{"compound": "β-Si3N4(0001) (NH2: 6.0 nm⁻², NH: 6.0 nm⁻²)", "system": "band of the Si-N stretch of NH2 bonded to Si (mixed with the bend of CH bonded to two C and Hf; motion of the slab's own bonds; one mode per cell) at the reacting site after the step N-H* + Hf(MeCp)2Me(OMe) → N-Hf(MeCp)2(OMe)* + CH4, cell covering 1.5 square nanometres", "method": "rev-vdW-DF2", "remark": "not checked against measurements; the product may have lower forms", "surface-normal component of the infrared intensity per cell [km/mol]": 0.0}
{"compound": "amorphous SiO2 surface with 4.1 OH groups per nm²", "system": "band of the Si-O stretch of OH bonded to Si (mixed with the motion of the slab's own bonds; the lower in wavenumber of 2 such; one mode per cell) at the reacting site before the step O-H* + Si(nPr)Cl3 → O-Si(nPr)Cl2* + HCl, cell covering 1.5 square nanometres", "method": "DFT (PBEsol)", "remark": "not checked against measurements; one small patch, and a learned potential made the glass; less sure, as it couples to atoms that were held", "surface-normal component of the infrared intensity per cell [km/mol]": 6.9}
{"compound": "clean Si(001)-(2×1) surface", "system": "band of the antisymmetric Si-H stretch of SiH2 bonded to C and Ge (one mode per cell) at the reacting site after the step SiH3CH3(g) → SiH2CH3* + H* (at neighbouring atoms of two dimers in one row (bare Si and bare Ge)), cell covering 2.4 square nanometres", "method": "r2SCAN+rVV10", "remark": "not checked against measurements; this method's intensities are noisy on Si and Ge, and weak ones by twofold or more; the product may have lower forms", "surface-normal component of the infrared intensity per cell [km/mol]": 4.1}
{"compound": "hydroxyl-terminated α-Al2O3(0001) (15.3 μ-OH/nm²)", "system": "band of the antisymmetric Mo-F stretch of F bonded to Mo (mixed with the Mo-O stretch of OH bonded to Mo; bend of OH bonded to two Al; the higher in wavenumber of 2 such; one mode per cell) at the reacting site after the step O-MoF5* + H2O → O-MoF4(OH)* + HF (earlier: MoF6 binds at O-H and loses F as HF), cell covering 1.4 square nanometres", "method": "DFT (PBEsol)", "remark": "not checked against measurements; the product may have lower forms; less sure, as it couples to atoms that were held", "surface-normal component of the infrared intensity per cell [km/mol]": 1.6}
{"compound": "hydroxylated m-HfO2(-111) with 2.3 terminal and 2.3 bridging OH groups per nm²", "system": "band of the skeletal bend at Hf bonded to F and six O (mixed with the Hf-O stretch of OH bonded to two Hf; skeletal bend at OH bonded to two Hf; the 4th highest in wavenumber of 4 such; one mode per cell) at the reacting site after the step O-H* + WF6 → O-WF5* + HF, cell covering 1.3 square nanometres", "method": "r2SCAN+rVV10", "remark": "not checked against measurements; the product may have lower forms; less sure, as it couples to atoms that were held", "surface-normal component of the infrared intensity per cell [km/mol]": 0.1}
{"compound": "bare Ru(0001)", "system": "band of the symmetric C-H stretch of CH3 bonded to C (one mode per cell) at the reacting site before the step Et* + H* → C2H6 (earlier: C2H6 dissociates at a bond to H), 1.0 nm² cell", "method": "r2SCAN+rVV10", "remark": "not checked against measurements", "surface-normal component of the infrared intensity per cell [km/mol]": 5.3}
{"compound": "hydroxylated MgO(111), with 13.1 bridging OH per nm²", "system": "band of the O-H stretch of OH bonded to three Mg (6 modes per cell) at the reacting site before the step O-H* + HfCl4 → O-HfCl3* + HCl, cell covering 0.9 square nanometres", "method": "r2SCAN+rVV10", "remark": "not checked against measurements", "surface-normal component of the infrared intensity per cell [km/mol]": 14}
{"compound": "AlN(0001) with 0.75 ML OH and 0.25 ML H2O on the top-layer Al atoms", "system": "band of the O-H stretch of hydrogen-bonded OH2 bonded to Al (the highest in wavenumber of 6 such; one mode per cell), cell covering 1.0 square nanometres", "method": "DFT (PBEsol)", "remark": "not checked against measurements; the slab has an unscreened polarization field", "surface-normal component of the infrared intensity per cell [km/mol]": 2.9}